Simulation summary

monoclinic PPdTe [Cm, No. 8] by DFT-LDA -> average volume per atom 19 Å^3/atom
monoclinic CoNiPt2Si4 [Pm, No. 6], neutral Co on the Pt site (next to 2 Co, 2 Pt and 6 Si), 32-atom cell, from the pure elements by r2SCAN meta-GGA -> defect formation enthalpy ΔH_f 0.7 eV
(110) tetragonal InLiO surface [P4/mmm, No. 123], 10.4 Å film by DFT (PBEsol) (remark: doubtful: it includes the strain energy of another functional's geometry) -> surface energy 0.5 J m⁻²
orthorhombic GeN2Sn [Ima2, No. 46] by DFT (PBE) -> average volume per atom 14 Å^3/atom
LiCd [Fd-3m], (311) surface, 7.8 Å film by DFT-LDA -> nearest-neighbor distance averaged over all atoms 2.699 Å, slab thickness d between the centres of the outermost atoms 6.690 Å, closest atom–atom distance 2.448 Å
orthorhombic Bi2GeO5 [Cmc21, No. 36], neutral Bi vacancy, 32-atom cell by r2SCAN+rVV10 -> total magnetization of the cell 1 μB, maximum spin magnetic moment on a single atom 0.119 μB
(110) orthorhombic B2FeNi3 surface [Fmm2, No. 42], 3.6 Å film by DFT (PBEsol) (remark: not the ground state) -> nearest-neighbor distance averaged over all atoms 1.936 Å, slab thickness d between the centres of the outermost atoms 2.467 Å, closest atom–atom distance 1.829 Å
MoSSe [P3m1], neutral S vacancy (site 4 of 4), 36-atom cell, from the pure elements by PBE+D3(BJ) -> defect formation enthalpy ΔH_f 3.4 eV